Simulation summary

KHAs2O6 (P21/c) by r²SCAN → electron density of states mass 0.55 m_e, effective density of conduction states at 300 K 1e+19 per cm³, distance to the next conduction band 1.21 eV, hole mass 44 m_e, hole density of states mass 22 m_e, effective density of valence states at 300 K 2.6e+21 per cm³
PtSc6S4 (Cmcm) by r²SCAN → energy of formation -1.82 eV/atom
Ba3GaSb3 (Pnma) by r2SCAN+rVV10 shifted to the HSE06 gap → refractive index at 589 nm (along a) 3.64, refractive index at 589 nm (along b) 3.71, refractive index at 589 nm (along c) 3.64
Hf2Fe3Ge (P63/mmc) by r²SCAN → electrons per atom (filled shells, Ge 4p) 3.2, band centre from the Fermi level (filled shells, Ge 4p) -4.02 eV